Computed values

Crystal & System & Functional & Remark & Direct nonradiative multiphonon hole capture cross section at room temperature, initial charge state -1 [cm²] & Direct nonradiative multiphonon hole capture cross section at T = 150 K, initial charge state -1 [cm²] & Direct nonradiative multiphonon hole capture cross section at T = 450 K, initial charge state -1 [cm²] & Direct multiphonon rate coefficient for hole capture at room temperature into the defect with initial charge q = -1 [cm³/s] & E_a(σ_p) near 300 K, q = -1 before capture [eV] \\
\hline
low quartz (silicon(IV) oxide) & nitrogen interstitial, net spin 1 μB at charge 0 and 0 μB at charge -1 & HSE06 + one-dimensional multiphonon theory & other routes probably dominate; depends on where the coupling is taken; such values missed their lab check badly, and real capture can be far faster & 1.3e-21 & 7.5e-22 & 3.7e-21 & 7.5e-15 & 0.05 \\